Calculated properties

When Al2In2PSb3 [P4mm, no. 99] (using the In2Ga2PSb3 cell parameters) is calculated with r2SCAN, the density of states within about 0.2 eV of the Fermi energy is 0.443 states/eV per atom.
We ran LDA on ScTa5 [Cm, no. 8] (at 1 GPa) and found that its density of states within about 0.2 eV of the Fermi energy is 1.135 states/eV per atom.
When Pu3Si2 [P4/mbm, no. 127] is calculated with PBEsol+SOC, the density of states within about 0.2 eV of the Fermi energy is 3.323 states/eV per atom, the maximum local spin moment is 4.755 Bohr magnetons and the largest absolute orbital contribution to an atom's magnetic moment is 2.467 Bohr magnetons.
When Co3FeMnNi2Pt [P2/m, no. 10] is calculated with PBEsol, the density of states within about 0.2 eV of the Fermi energy is 1.132 states/eV per atom, the spin polarization P close to the Fermi level is -14.04 % and the maximum local spin moment is 2.932 Bohr magnetons.
When AlPtW2 [Pmmm, no. 47] is calculated with PBEsol, the density of states within about 0.2 eV of the Fermi energy is 0.510 states/eV per atom and the average band velocity magnitude at E_F is 3.552 10⁵ m/s.
We ran rev-vdW-DF2 on GaSTeTl [P3m1, no. 156] and found that its density of states within about 0.2 eV of the Fermi energy is 0.140 states/eV per atom.
When SSe5Sn2V [P3m1, no. 156] is calculated with MS2, the density of states within about 0.2 eV of the Fermi energy is 0.311 states/eV per atom, the spin polarization P close to the Fermi level is 65.21 % and the maximum local spin moment is 1.560 Bohr magnetons.
When AgCu7 [P-6m2, no. 187] ((10-10) in-plane biaxial strain of +1.5%) is calculated with r2SCAN, the density of states within about 0.2 eV of the Fermi energy is 0.326 states/eV per atom, the total energy per atom referenced to zero strain is 2.900 meV per atom and the mean in-plane normal stress in the tension-positive convention is 2.501 GPa.
When NiPt2Si3 [R3m, no. 160] is calculated with optB86b-vdW, the density of states within about 0.2 eV of the Fermi energy is 0.391 states/eV per atom.
When CoGe3Pd2Zr3 [Amm2, no. 38] is calculated with r2SCAN, the density of states within about 0.2 eV of the Fermi energy is 0.667 states/eV per atom.
We ran PBEsol+D3(BJ) on AuF3 [C2/m, no. 12] (using the CuF3 cell parameters) (remark: doubtful: a missing or small moment may come from starting with too little spin, or none) and found that its density of states within about 0.2 eV of the Fermi energy is 0.407 states/eV per atom.
We ran PBEsol on C2Mo2N3Ru3 [R3m, no. 160] (at 16 GPa) (remark: doubtful: the average over energy may be far from the value at the Fermi level itself, and can even change the other way) and found that its density of states within about 0.2 eV of the Fermi energy is 0.473 states/eV per atom.
When AlGa3Ta4 [Pmm2, no. 25] (+0.5% uniaxial deformation along [001]) is calculated with HSE06, the density of states within about 0.2 eV of the Fermi energy is 0.199 states/eV per atom, the total energy per atom referenced to zero strain is 0.285 meV per atom and the uniaxial stress (tension positive) is 1.207 GPa.
We ran TM on In2Ni3Te2 [C2/m, no. 12] ((100) in-plane biaxial strain of +1%) and found that its density of states within about 0.2 eV of the Fermi energy is 0.500 states/eV per atom.
We ran LDA on BiIn [Fm-3m, no. 225] and found that its density of states within about 0.2 eV of the Fermi energy is 0.617 states/eV per atom and its average band velocity magnitude at E_F is 11.28 10⁵ m/s.
When Nb2Se3 [P21/m, no. 11] is calculated with r2SCAN, the density of states within about 0.2 eV of the Fermi energy is 0.460 states/eV per atom.
We ran r2SCAN on NbPt3 [Pm-3m, no. 221] (+1.5% uniaxial deformation along [001]) and found that its density of states within about 0.2 eV of the Fermi energy is 1.289 states/eV per atom, its average band velocity magnitude at E_F is 2.598 10⁵ m/s, its total energy per atom referenced to zero strain is 2.038 meV per atom and its uniaxial stress (tension positive) is 2.939 GPa.
We ran r2SCAN on Al3Ge2La2LuNi [Amm2, no. 38] (under uniaxial strain of +3% in the [010] direction, other dimensions fixed) and found that its density of states within about 0.2 eV of the Fermi energy is 0.472 states/eV per atom, its total energy per atom referenced to zero strain is 4.340 meV per atom and its uniaxial stress (tension positive) is 2.397 GPa.
When CoHf5Os4 [P4/mmm, no. 123] is calculated with AM05, the density of states within about 0.2 eV of the Fermi energy is 0.386 states/eV per atom.
We ran r2SCAN on AlMgNi2 [P4/mmm, no. 123] and found that its density of states within about 0.2 eV of the Fermi energy is 0.504 states/eV per atom, its average band velocity magnitude at E_F is 4.836 10⁵ m/s, its G_H is 55.80 GPa, its VRH-averaged elastic modulus E is 145.5 GPa, its elastic constant C11 is 171.4 GPa and its elastic constant C12 is 97.88 GPa.
We ran PBEsol+SOC on CCoPdY2 [P4/mmm, no. 123] ((001) in-plane biaxial strain of +2%) and found that its density of states within about 0.2 eV of the Fermi energy is 0.481 states/eV per atom.
We ran r2SCAN on AsC2PbV4 [P-6m2, no. 187] and found that its density of states within about 0.2 eV of the Fermi energy is 0.687 states/eV per atom, its G_H is 87.53 GPa, its VRH-averaged elastic modulus E is 223.4 GPa, its elastic constant C11 is 284.0 GPa, its elastic constant C12 is 98.73 GPa and its elastic constant C13 is 113.4 GPa.
We ran r2SCAN on Zr2GaB [R-3m] and found that its density of states within about 0.2 eV of the Fermi energy is 0.429 states/eV per atom and its average band velocity magnitude at E_F is 5.035 10⁵ m/s.
When AuScSn [P63/mmc, no. 194] is calculated with HSE06, the density of states within about 0.2 eV of the Fermi energy is 0.316 states/eV per atom.